Computed values

an isolated pair of neutral In and Re atoms (lowest electronic state found, spin-unrestricted) was studied in scalar-relativistic r2SCAN, where its total spin squared ⟨S²⟩ at an interatomic distance of 0.9 Å equals 2.01, its total spin squared ⟨S²⟩ at an interatomic distance of 1 Å equals 2.01, its total spin squared ⟨S²⟩ at an interatomic distance of 1.1 Å equals 2.01, its total spin squared ⟨S²⟩ at an interatomic distance of 1.2 Å equals 2.01, its total spin squared ⟨S²⟩ at an interatomic distance of 1.3 Å equals 0.00 and its total spin squared ⟨S²⟩ at an interatomic distance of 1.4 Å equals 2.07.
Within rev-vdW-DF2, the reaction H2O* + Cl* → HCl* + OH* on Mo/Si-terminated tetragonal MoSi2(110) is found to have a breaking O-H bond distance at the TS of 3.42 Å, a H···Cl distance in the TS geometry (bond making) of 1.30 Å, an abs(ν$_{imag}$) at the TS, rigid slab of 137 cm^-1, a Bader charge on the adsorbate in the transition state (net) of -0.80 e and a ΔE$_{ZPE}$‡ for the forward reaction of -0.09 eV.